Calculated properties

GGA-PBEsol predicts that BaSr2Ti3O9 (P-3m1) (+1.6% uniaxial strain along [11-20]) (remark: doubtful: the result may have an error that comes from the set-up or the analysis) has a mean electron effective mass of 0.55 electron masses.